Calculated properties

Q: What does r2SCAN give for YTi (No. 57) (remark: With all its spins parallel, the crystal lies 41 meV per spin above this order in r2SCAN, which is far less than in the model. So its spins don't follow the model, and none of these values can be relied on)?
A: The mean local plus induced spin moment per Ti atom is 0.74 μB.

Q: What does r2SCAN give for Nb<sub>2</sub>MoIr (No. 123)?
A: The number of 4d electrons per niobium atom in filled states is 4.1, the occupied Nb 4d band center relative to the Fermi level is -3.04 eV, the number of 4d electrons per molybdenum atom in filled states is 5.3, the occupied Mo 4d band center relative to the Fermi level is -2.50 eV, the number of 5d electrons per iridium atom in filled states is 7.9 and the occupied Ir 5d band center relative to the Fermi level is -3.71 eV.

Q: What does r²SCAN+rVV10 give for SrLuAuSe<sub>3</sub> (No. 11)?
A: The hull distance is 52 meV atom⁻¹, the E<sub>coh</sub> per atom is 4.73 eV/atom, the crystal density is 7.78 g cm⁻³ and the ΔH<sub>f</sub> (incl. SOC) is -1.647 eV/atom.

Q: What does r²SCAN+rVV10 shifted to the HSE06 gap give for C<sub>19</sub>H<sub>20</sub>O (No. 36)?
A: The direct absorption edge (α = 1 μm⁻¹) is 4.38 eV, the calculated absorption edge offset above E<sub>g</sub> is 0.00 eV, the direct absorption edge (α = 10 μm⁻¹) is 4.38 eV, the α<sub>direct</sub> at λ = 589 nm is 0.00 per μm and the limiting efficiency of a 0.5-micrometre-thick solar cell based on the direct absorption spectrum is 0.0 %.

Task: estimate the r2SCAN result for La<sub>2</sub>IrGa (No. 11).
Answer: total DOS at the Fermi energy calculated with SOC 0.80 per eV per atom

Task: estimate the HSE06 result for Sr<sub>4</sub>MgV<sub>3</sub>O<sub>12</sub> (No. 139).
Answer: highest V on-site moment magnitude within atom-centered spheres 0.74 μB

Task: estimate the r²SCAN+U+rVV10 result for Tl<sub>6</sub>MnI<sub>8</sub> (No. 162).
Answer: depth of the opposite-spin VBM below the overall VBM 0.16 eV and absolute difference between majority- and minority-spin CBM energies 0.21 eV

Task: estimate the r²SCAN+U+rVV10 result for Fe<sub>2</sub>PuI<sub>8</sub> (No. 12).
Answer: formation energy from the elements -0.68 eV/atom